Formula & Space group & Case & Method & Remark & Result \\
\hline
hydroxylated α-Al$_2$O$_3$(0001) (15.3 bridging OH/nm²) & - & O atom (in CH3AlClO3; bonded to O and C; accepting an H bond from O) of the adsorbed product of the step O-AlMeCl* + O3 → O-AlCl(CH2-OOOH)* (earlier: AlMe2Cl monomer binds at O-H and loses Me as CH4), coverage 0.73 × 10¹⁴ cm⁻² & r²SCAN on r²SCAN+rVV10 geometries & the product may have lower forms & Bader charge of O (ground state) -0.55 e; Bader charge of O (with the core hole, counting its charge) -0.31 e; adsorbate's gain of Bader electrons with the core hole (which overstates the charge transfer) 0.12 \\
bixbyite In2O3 & Ia-3 & Mo on In's site next to interstitial O, charge +3, on the In site with 6 O at 2.13 to 2.23 Å & r²SCAN & - & Bader charge of O (one atom 1.0 Å from the defect's centre) -0.58 e; Bader charge of O (one atom 1.5 Å from the defect's centre) -0.63 e; Bader charge of O (one atom 1.9 Å from the defect's centre) -1.09 e; Bader charge of O (one atom 2.0 Å from the defect's centre) -1.16 e; Bader charge of O (one atom 2.1 Å from the defect's centre) -1.22 e; Bader charge of O (one atom 2.6 Å from the defect's centre) -1.18 e \\